First-principles data

[DFT (PBEsol)] ordered CoSi1.5Ge0.5 [No. 224]: formation energy = -0.46 eV per atom
[PET-OMAD-S (machine-learned potential)] ZnInSnN3 [Cc]: formation energy = -0.05 eV per atom
[r2SCAN meta-GGA] Ir5 Ta1 [No. 12]: formation energy = -0.39 eV per atom
[HSE06 hybrid DFT] C24H56BiI9N4 [No. 2], -1.5% uniaxial deformation along [010] (remark: doubtful: the cell may not be fully relaxed): tension-positive uniaxial stress = -0.010 GPa
[PET-MAD-S 1.6 (machine-learned potential)] Ir2 Mg1 Pb2 [No. 59]: bulk modulus B = 106 GPa
[r2SCAN meta-GGA] Mo6 Nb5 Ta1 [No. 71], biaxial ε∥ = -3%, (100) plane: lattice parameter a = 4.711 Å, b-axis length = 6.250 Å, length of lattice vector c = 13.24 Å, mass density = 10.40 g cm⁻³, nearest-neighbor distance averaged over all atoms = 2.700 Å, shortest Ta–neighbor distance in the first coordination shell = 2.709 Å
[r2SCAN meta-GGA] Ag4 Co2 Ni5 [No. 8]: calculated band-gap energy = 0.00 eV
[DFT (PBEsol)] Na2Se (disodium selenide) [No. 224], constrained to the Ag2Se lattice: reciprocal of the direction-averaged inverse hole effective mass = 0.736 m_e, c11 = 29.63 GPa, c12 = 52.01 GPa, c44 = -12.71 GPa